Simulation summary

compound & system & method & remark & parent bulk phase energy with the monoclinic (P21/c) bulk set to zero [meV per cation] \\
\hline
substrate-free HfO₂ film 8 cation layers thick, cut parallel to the (112) plane of the tetragonal P42/nmc crystal & indexed on a 3.6 × 3.6 × 5.2 Å cell, with 3 × (O replaced by 2 F) on each face per 36 Å² cell & r²SCAN+rVV10 & not checked against measurements & 127.8 \\
free-standing (011) slab of polar orthorhombic (Pca21) Hf₀.₅Zr₀.₅O₂ with 8 cation layers & polar axis c, Hf and Zr in alternate planes, with 1 × (O²⁻ added on the positive face and O²⁻ taken off on the negative face) per 37 Å² cell & r²SCAN+rVV10 & not checked against measurements & 38.7 \\
slab model of the orthorhombic Pbcn ZrO₂ (101) surface (free-standing, 7 cation layers) & indexed on a 5.0 × 5.6 × 5.2 Å cell, bare & PBEsol on r²SCAN+rVV10 geometries & not checked against measurements & 159.5 \\